Calculated properties

HSE03 gives intermetallic MgSc₂Au₄Al in R3̄m a density of states N(E) averaged over approximately EF ± 0.4 eV of 0.393 states/eV per atom.
r2SCAN+rVV10 predicts that a neutral cobalt-on-iron antisite in intermetallic Mg₂FeCo₃ in R3̄m (24-site supercell) has a density of states N(E) averaged over approximately EF ± 0.4 eV of 0.633 states/eV per atom, a spin polarization around the Fermi energy of -50.22 %, a total spin magnetic moment of the cell of 28.27 Bohr magnetons and a largest local magnetic moment (spin contribution) of 2.840 Bohr magnetons.
HSE predicts that a neutral ruthenium-on-zirconium antisite (14-fold site) in zirconium ruthenium telluride (Zr₆RuTe₂) in P31m (27-site supercell) has a density of states N(E) averaged over approximately EF ± 0.4 eV of 0.537 states/eV per atom.
optB86b-vdW gives barium scandium hafnium oxide (Ba₃ScHf₂O₉) in P3̄m1 a density of states N(E) averaged over approximately EF ± 0.4 eV of 0.610 states/eV per atom.